According to r²SCAN+rVV10, PDMAT/bare Cu(100) (molecularly adsorbed at 0.99 per nm²) has a shortest bond from adsorbate H to surface Cu of 2.09 Å, a largest change in Ta-N bond length on adsorption of 0.024 Å and a largest change in C-H bond length on adsorption of 0.018 Å.